r2SCAN meta-GGA gives WRe2Si5 in P4/mmm a formation energy of -0.30 eV per atom.

r2SCAN meta-GGA predicts that CsInWO4BrCl in Cmce has a lattice thermal conductivity along a at 300 K by the Boltzmann equation in r2SCAN of 0.88 W/(m K), a lattice thermal conductivity along b at 300 K by the Boltzmann equation in r2SCAN of 0.85 W/(m K), a lattice thermal conductivity along c at 300 K by the Boltzmann equation in r2SCAN of 0.30 W/(m K), a free path beyond which half of the heat is carried at 300 K by the Boltzmann equation in r2SCAN of 2.1 nm, a mean lattice thermal conductivity with one isotope of each element at 300 K by the Boltzmann equation in r2SCAN of 0.68 W/(m K) and a share of the heat-carrying phonons' scattering that is by four-phonon collisions at 300 K by the Boltzmann equation in r2SCAN of 30.7 %.

r2SCAN meta-GGA gives hexagonal Cd₁₂In₁₂Na₅ in P-6m2, hexagonal a calculated band gap of 0.00 eV.

r2SCAN+rVV10 predicts that orthorhombic AgInRb₂Sb₂ in Ibam, orthorhombic has a shear modulus of 10 GPa and a Young's modulus of 27 GPa.

r2SCAN meta-GGA gives ReGe2 in C2/m a root-mean-square Fermi velocity of 2.34 10⁵ m/s, a plasma frequency along a of 1.63 eV, a plasma frequency along b of 1.45 eV and a plasma frequency along c of 2.44 eV.

r2SCAN+rVV10 gives triclinic Br₆H₈Mg₂O₈Zn₃ in P-1, triclinic a net magnetic moment of 0.00 μB per atom.

r2SCAN meta-GGA predicts that the (11-1) surface of Cu11Zn3GeS15 in Cm has a surface energy of 0.61 J/m².

r2SCAN meta-GGA gives a chalcopyrite manganese germanium diphosphide(101) slab (remark: may be polar) a surface energy of 1.18 J/m².